formula & system & functional & remark & activation barrier [eV] & backward barrier from the surface-bound products [eV] & overall reaction barrier, taken as the greatest climb from any state to a later one on the energy profile including desorption [eV] \\
\hline
Ge(111), with one H on each top Ge atom & etch step (*Ge)GeCl3 → *GeCl + GeCl2(g) (GeCl2 leaving), 1.25 nm² cell & HSE06-D3(BJ)//r2SCAN+rVV10 with a ωB97M-V cluster correction & r2SCAN+rVV10 missed its lab check on barriers & 1.23 & 0.69 & 1.23 \\